Simulation summary

| Crystal | Case | Method | Remark | Result |
|---|---|---|---|---|
| gaseous Zr(SiCl3)Cl3 | name: trichloro(trichlorosilyl)zirconium | ωB97M-V//ωB97X-D3(BJ) | - | Zr 4d share of the extra electron's orbital in the relaxed anion 73 %; Cl 3p share of the extra electron's orbital in the relaxed anion 14 %; share of the extra electron's orbital in the relaxed anion that lies outside the free atoms' occupied shells 8 %; root-mean-square radius of the extra electron's orbital in the relaxed anion 1.7 Å |
| gas-phase reaction AlCl2(NiPr2) → AlHCl2 + iPrN=CMe2 | - | ωB97M-V//PBE0-D3(BJ) | not checked against measurements | reaction enthalpy at 298 K 155.2 kJ/mol; Gibbs energy of reaction at 298 K and 1 bar 97 kJ/mol; Gibbs energy of reaction at 500 K and 1 bar 57 kJ/mol; Gibbs energy of reaction at 700 K and 1 bar 16 kJ/mol |
| reaction cyclo[CH(SiH2)CHCHCHCH]* → (Cp)* + SiH2* on CoSi(100) | - | non-spin-polarized r²SCAN+rVV10//rev-vdW-DF2 in VASP | the same calculation in rev-vdW-DF2 missed its lab check; these minima needn't be the lowest | forward barrier from the local minimum just before the transition state 0.567 eV; reverse barrier from the local minimum just after the transition state 0.239 eV |
| gaseous Mo(C2H4)(CO)2⁺ | doublet, cation of: dicarbonyl(ethylene)molybdenum | ωB97X-D3(BJ) | a ground state's spin is unsure | zero-point energy 1.918 eV |
| rhombohedral lanthanum aluminum oxide | complex formed by F on the O site and a H interstitial defect, global-minimum configuration found for each charge state | HSE06 | rough, as the host's stress is far from linear; the pair may not be bound; not checked against measurements | relaxation volume (charge +2, Fermi level at the valence band top) 5.3 Å³; relaxation volume (charge +2, Fermi level at the conduction band bottom) 2.4 Å³; slope of the formation energy with tensile biaxial strain in the (001) plane (charge +2, Fermi level at the valence band top) -104 meV/%; slope of the formation energy with tensile strain under uniaxial stress along [100] (charge +2, Fermi level at the valence band top, minimum over orientations) -67 meV/%; slope of the formation energy with tensile strain under uniaxial stress along [100] (charge +2, Fermi level at the valence band top, maximum over orientations) 47 meV/% |
| monoclinic gallia | Ga interstitial, spin-polarized, total moment 1 μB at charge state +2 and 0 μB at charge state +1 | r2SCAN | one charge is never the lowest (negative U); this method missed its lab check | transition level above valence band (+2/+1) 2.63 eV; transition level below conduction band (+2/+1) 0.39 eV |
| TiN(111) ending in a complete oxygen layer at the would-be nitrogen sites, with every third O atom bonded to H | bis(dimethylamino)dimethylsilane adsorbed, supercell area of 0.93 nm² | optB88-vdW//r²SCAN+rVV10 | not checked against measurements | molecular adsorption energy (negative if bound) -1.32 eV |
| Ta((CH3)3CN)(N(CH3)2)3 adsorbed on Al-terminated Al3Ta(110) | - | detailed balance with unit sticking on optB88-vdW//rev-vdW-DF2 | the same calculation in rev-vdW-DF2 missed its lab check on binding energies | log10 of the desorption rate constant in s⁻¹ (200 °C) -4.6; log10 of the desorption rate constant in s⁻¹ (300 °C) 0.2; log10 of the desorption rate constant in s⁻¹ (400 °C) 3.5 |